First-principles data

r2SCAN+rVV10 gives the ZnO(10-10)/YScO3(110) interface a work of separation of 1.53 J/m², a shortest distance across of 1.97 Å and an interface dipole of 0.71 eV. r2SCAN+rVV10 gives the CoSi(110)/CaAg(111) interface a work of separation of 2.12 J/m², a shortest distance across of 2.47 Å and a contact potential of 1.92 eV.